Calculated properties

When CsCdYF6 (space group No. 149) is calculated with GGA-PBEsol, the second-order elastic constant C44 is 9.01 GPa, the Poisson's ratio (Voigt–Reuss–Hill average) is 0.337, the longitudinal wave speed cL in a polycrystal is 3.058 km s⁻¹, the speed of sound (shear waves, polycrystal) is 1.517 km s⁻¹ and the θD from elastic constants is 182.1 K.
When ordered Hg0.2Cd0.8Se (space group No. 160) is calculated with PET-MAD-S 1.6 (machine-learned potential), the second-order elastic constant C44 is 12.60 GPa, the Poisson's ratio (Voigt–Reuss–Hill average) is 0.361, the longitudinal wave speed cL in a polycrystal is 3.351 km s⁻¹, the speed of sound (shear waves, polycrystal) is 1.562 km s⁻¹ and the θD from elastic constants is 170.3 K.
We ran GGA-PBEsol on TlGa3Al2N6 (space group No. 156) and found that its second-order elastic constant C44 is 72.92 GPa, its Poisson's ratio (Voigt–Reuss–Hill average) is 0.280, its longitudinal wave speed cL in a polycrystal is 6.752 km s⁻¹, its speed of sound (shear waves, polycrystal) is 3.730 km s⁻¹ and its θD from elastic constants is 541.7 K.
We ran HSE on YNiBi (space group No. 194) and found that its second-order elastic constant C44 is 41.20 GPa, its Poisson's ratio (Voigt–Reuss–Hill average) is 0.340, its longitudinal wave speed cL in a polycrystal is 3.765 km s⁻¹, its speed of sound (shear waves, polycrystal) is 1.855 km s⁻¹ and its θD from elastic constants is 221.4 K.
When ordered In0.6Ga0.4As0.2P0.8 (space group No. 160) is calculated with GGA-PBEsol, the second-order elastic constant C44 is 32.06 GPa, the Poisson's ratio (Voigt–Reuss–Hill average) is 0.277, the empirically predicted hardness HV is 5.449 GPa, the longitudinal wave speed cL in a polycrystal is 4.951 km s⁻¹, the speed of sound (shear waves, polycrystal) is 2.751 km s⁻¹ and the θD from elastic constants is 317.2 K.
When SrCa2NAs (space group No. 123) is calculated with GAM, the second-order elastic constant C44 is 37.29 GPa, the Poisson's ratio (Voigt–Reuss–Hill average) is 0.166, the longitudinal wave speed cL in a polycrystal is 5.441 km s⁻¹, the speed of sound (shear waves, polycrystal) is 3.443 km s⁻¹ and the θD from elastic constants is 388.9 K.
We ran MACE-MPA-0 (machine-learned potential) on NbNi2 (space group P6/mmm) and found that its second-order elastic constant C44 is 47.07 GPa, its Poisson's ratio (Voigt–Reuss–Hill average) is 0.357, its longitudinal wave speed cL in a polycrystal is 5.846 km s⁻¹, its speed of sound (shear waves, polycrystal) is 2.758 km s⁻¹ and its θD from elastic constants is 390.8 K.
We ran PET-MAD-S 1.6 (machine-learned potential) on Sc6AgAuIn4 (space group No. 139) and found that its second-order elastic constant C44 is 48.83 GPa, its Poisson's ratio (Voigt–Reuss–Hill average) is 0.310, its longitudinal wave speed cL in a polycrystal is 4.077 km s⁻¹, its speed of sound (shear waves, polycrystal) is 2.140 km s⁻¹ and its θD from elastic constants is 256.4 K.
We ran SevenNet-l3i5 (machine-learned potential) on In2Si (space group No. 140) (remark: doubtful: it relaxed to a cell whose proportions differ from the given one's by over 8%) and found that its second-order elastic constant C44 is 5.73 GPa, its Poisson's ratio (Voigt–Reuss–Hill average) is 0.450, its longitudinal wave speed cL in a polycrystal is 3.202 km s⁻¹, its speed of sound (shear waves, polycrystal) is 0.962 km s⁻¹ and its θD from elastic constants is 113.2 K.
When V2WSi2 (space group P4/mbm) is calculated with GGA-PBEsol, the second-order elastic constant C44 is 138.3 GPa, the Poisson's ratio (Voigt–Reuss–Hill average) is 0.273, the longitudinal wave speed cL in a polycrystal is 6.681 km s⁻¹, the speed of sound (shear waves, polycrystal) is 3.736 km s⁻¹ and the θD from elastic constants is 523.6 K.
We ran PET-OMAD-S (machine-learned potential) on TiAlC2 (space group No. 123) and found that its second-order elastic constant C44 is 45.49 GPa, its Poisson's ratio (Voigt–Reuss–Hill average) is 0.353, its longitudinal wave speed cL in a polycrystal is 9.362 km s⁻¹, its speed of sound (shear waves, polycrystal) is 4.462 km s⁻¹ and its θD from elastic constants is 697.6 K.
We ran PET-OMAD-S (machine-learned potential) on ordered Mg0.5Cd0.5S (space group No. 122) and found that its second-order elastic constant C44 is 24.47 GPa, its Poisson's ratio (Voigt–Reuss–Hill average) is 0.369, its longitudinal wave speed cL in a polycrystal is 4.761 km s⁻¹, its speed of sound (shear waves, polycrystal) is 2.167 km s⁻¹ and its θD from elastic constants is 253.6 K.